compound & space group & system & method & remark & maximum atom-resolved spin moment [μ_B] \\
\hline
CsReF6 & R-3 & - & r²SCAN & - & 1.143 \\
cubic Rb2ReCl6 & Fm-3m, cubic & (111) surface plane, 23.0 Å thick film & r²SCAN & not the ground state & 2.064 \\
Cd2Mn3O8 & C2/m & (110) surface, 10.0 Å film & r²SCAN & not the ground state & 2.677 \\
monoclinic CaCrF5 & C2/c, monoclinic & - & r2SCAN+rVV10 & - & 2.519 \\
rhombohedral NiPbF6 & R-3, rhombohedral & (10-10) surface plane, 4.5 Å thick film & r²SCAN & - & 1.734 \\
monoclinic Fe2Nb2O7 & C2/m, monoclinic & (110) surface plane, 10.0 Å thick film & r2SCAN+rVV10 & - & 3.521 \\
Na2MnTiS4 & P2/m & - & HSE & - & 4.455 \\
tetragonal Fe5Co3 & I4/mmm, tetragonal & (100) surface plane, 4.0 Å thick film & HISS & - & 3.267 \\
cubic K3CrH6 & Fm-3m, cubic & (110) surface plane, 11.9 Å thick film & HLE16 & - & 3.510 \\
trirutile Ta2VO6 & - & - & GGA-PBEsol & not the ground state & 1.952 \\
rhombohedral Cd4Al15GeAs16S4 & R3m, rhombohedral & - & optB88-vdW & doubtful: the moment doesn't fit the electron count, so bands are partly filled on this k-mesh & 0.097 \\
Nb3Mo2Ru & - & film with its surfaces parallel to the (010) planes, parent-cubic {110} orientation, thickness of about 14 Å, with replacement of the outermost ruthenium by cobalt & HSE & doubtful & 1.865 \\